Stillinger-Weber (force field) predicts that ordered Cd₀.₅Hg₀.₅Se (P3m1) (+1.5% uniaxial strain parallel to [1-100]) has a lowest optical phonon at the zone centre (negative if imaginary) of 58.37 cm⁻¹.

MACE-MPA-0 (machine-learned potential) gives Pt₂CuAl₆ (I4/mmm) (under biaxial strain of +1.5% in the (001) plane, other dimensions fixed) a lowest optical phonon at the zone centre (negative if imaginary) of 79.81 cm⁻¹.

PET-OMat-S (machine-learned potential) predicts that YGa₂AlN₄ (Pm) has a lowest optical phonon at the zone centre (negative if imaginary) of 118.5 cm⁻¹.

PET-OMAD-S (machine-learned potential) gives In3Ga4Sb2As5 (R3m) a lowest optical phonon at the zone centre (negative if imaginary) of 23.75 cm⁻¹.

PET-OMAD-S+D3(BJ) (machine-learned potential) predicts that CdI2-type HfSe₂ (under biaxial strain of +1.6% in the (0001) plane) has a lowest optical phonon at the zone centre (negative if imaginary) of 102.1 cm⁻¹.

PBEsol gives ZrSiGe₂ (Pmm2) a lowest optical phonon at the zone centre (negative if imaginary) of -82.09 cm⁻¹.

EAM (force field) gives Fe₇CoPtNi₅ (P4mm) a lowest optical phonon at the zone centre (negative if imaginary) of 40.24 cm⁻¹.

revPBE predicts that ordered Si₀.₅Ge₀.₂₅Sn₀.₂₅ (P-4m2) (under biaxial strain of +2% in the (001) plane, other dimensions fixed) has a lowest optical phonon at the zone centre (negative if imaginary) of 86.50 cm⁻¹.